Computed values

formula, space group, theory, EFG V_zz (Sc) [×10²¹ V/m²], quadrupole asymmetry parameter for scandium, Sc NQCC (absolute value) [MHz], highest Sc NQR frequency [MHz], EFG V_zz (Hf) [×10²¹ V/m²], quadrupole asymmetry parameter for hafnium
Sc3Hf3FeAs2, P-62m, r2SCAN, -3.65, 0.20, 19.4, 4.14, 8.39, 0.25